Simulation summary

1. missing O atom with S added, near the boundary of amorphous La2O3 on amorphous SiO2, d_int = 0.5 Å (in a-La2O3, from interface #1): HISS (remark: one site in one model; a metastable level in HSE06; the same calculation in HSE06 missed its lab check) defect level (+1/0) above EV of a-La2O3 1.32 eV
2. V_O with 2 added H near the a-La2O3/a-HfO2 interface, d_int = 0.5 Å (in a-HfO2, from interface #1): HISS (remark: one site in one model; includes a wider rearrangement of the stack; the same calculation in HSE06 missed its lab check) defect level (+2/0) above EV of a-La2O3 3.58 eV